Calculated properties

[r2SCAN] RhSi2 (Fm-3m, cubic): density = 5.878 g/cm³, mean distance to the nearest neighbour = 2.444 Å, lattice constant a = 5.644 Å, mean distance from the Si site to its 4 nearest neighbours = 2.444 Å
[r2SCAN] Pt2Cu3Au3 (P2/m, monoclinic), ordering with P2/m symmetry, 53% of pairs unlike: density = 16.26 g/cm³, mean distance to the nearest neighbour = 2.668 Å, lattice constant a = 4.686 Å, lattice constant b = 2.784 Å, lattice constant c = 9.245 Å, β of the conventional cell = 97.09 °
[r2SCAN] ZrRhAgSn (F-43m, cubic): density = 9.637 g/cm³, mean distance to the nearest neighbour = 2.866 Å, lattice constant a = 6.619 Å, mean distance from the Zr site to its 8 nearest neighbours = 2.866 Å
[PBEsol] Ru5Pt4Mn (P4/mmm, tetragonal) (remark: not the ground state; doubtful): density = 16.25 g/cm³, mean distance to the nearest neighbour = 2.633 Å, lattice constant a = 2.680 Å, lattice constant c = 19.06 Å, mean distance from the Ru site to its 12 nearest neighbours = 2.687 Å
[r2SCAN] ordered Zr0.5Ti0.5PdSi (I-4, tetragonal): density = 6.207 g/cm³, mean distance to the nearest neighbour = 2.577 Å, lattice constant a = 5.885 Å, lattice constant c = 12.61 Å
[PBEsol] La2Ni17 (R-3m, rhombohedral): density = 8.935 g/cm³, mean distance to the nearest neighbour = 2.418 Å, lattice constant a = 8.274 Å, lattice constant c = 12.00 Å, mean distance from the Ni site to its first shell of neighbours = 2.477 Å
[PBEsol] Al5PtNi2 (I4/mmm, tetragonal): density = 7.011 g/cm³, mean distance to the nearest neighbour = 2.506 Å, lattice constant a = 3.845 Å, lattice constant c = 14.33 Å, mean distance from the Al site to its 12 nearest neighbours = 2.681 Å
[r2SCAN+rVV10] NbZrSTe3 (P3m1): density = 6.202 g/cm³, mean distance to the nearest neighbour = 2.748 Å, lattice constant a = 3.741 Å, lattice constant c = 13.23 Å, mean distance from the Zr site to its 6 nearest neighbours = 2.868 Å
[r2SCAN] Sc5FeAg4 (P4/mmm): density = 6.279 g/cm³, mean distance to the nearest neighbour = 2.879 Å, lattice constant a = 3.277 Å, lattice constant c = 17.54 Å, mean distance from the Fe site to its 8 nearest neighbours = 2.741 Å
[HSE06+D3] SiH4 (I-43m, cubic): density = 0.759 g/cm³, mean distance to the nearest neighbour = 1.481 Å, shortest distance from H to its first shell of neighbours = 1.481 Å, longest distance from H to its first shell of neighbours = 1.481 Å
[PBEsol] CrAl12 (Im-3, cubic): density = 3.009 g/cm³, mean distance to the nearest neighbour = 2.657 Å, lattice constant a = 7.458 Å, mean distance from the Al site to its 11 nearest neighbours = 2.783 Å
[r2SCAN+D3(BJ)] C7H5BrSe2 (P21): density = 2.549 g/cm³, mean distance to the nearest neighbour = 1.326 Å, lattice constant a = 4.013 Å, lattice constant b = 7.889 Å, lattice constant c = 13.46 Å, β of the conventional cell = 90.54 °